Within r²SCAN on HSE06 geometries, Sn on Hf's site next to interstitial Cu in monoclinic HfO2 [P21/c] (charge +2, spin 1/2, about C1 symmetry, nucleus: O with 1 Cu at 1.91 Å and 3 Hf at 2.15 to 2.21 Å, 1.91 Å from the atom with the most spin) is found to have a quadrupole coupling eQVzz/h of ¹⁷O of -3.49 MHz and a net spin on the atom (in its Voronoi cell) of 0.105 electrons.